Computed values

With r2SCAN+D4, we obtain for ScAsTe [Pnma, #62] a V/N of 22.2 Å^3/atom.
Calculations on Mg2Ga2TeS4 [P-3m1, #164] with rev-vdW-DF2 yield a V/N of 22.4 Å^3/atom.